FePt2Au (space group R-3m, #166) / r2SCAN / volume: 15.2 Å^3/atom
Pt3AgGa2 (space group P4/mmm, #123) / r2SCAN / volume: 15.2 Å^3/atom
Sc5SiSe4 (space group I4/m, #87) / PBEsol / volume: 19.7 Å^3/atom
LaCePt8In2 (space group P-4m2, #115) / PBEsol / volume: 18.3 Å^3/atom
InAl4As2Sb3 (space group Cm, #8) / PET-MAD-S 1.6 (machine-learned potential) / volume: 27.8 Å^3/atom
ordered In0.5Al0.5As (space group P3m1, #156) / PET-MAD-S 1.6 (machine-learned potential) / volume: 25.6 Å^3/atom
ordered Rb0.2Na0.8I (space group C2/m, #12) / r2SCAN+rVV10 / volume: 35.8 Å^3/atom
PbFe2SnO6 (space group Pmn21, #31) / PBEsol (remark: not the ground state) / volume: 11.1 Å^3/atom
Sr4Pb4S4TeSe3 (space group R3m, #160) / MACE-MPA-0 (machine-learned potential) / volume: 30.0 Å^3/atom
Ag2Al7 (space group P-31m, #162) / r2SCAN / volume: 16.2 Å^3/atom
YLuCl2F4 (space group I4/mmm, #139) / PBEsol / volume: 23.8 Å^3/atom
Zr2WSi2 (space group P4/mbm, #127) / PBEsol / volume: 16.7 Å^3/atom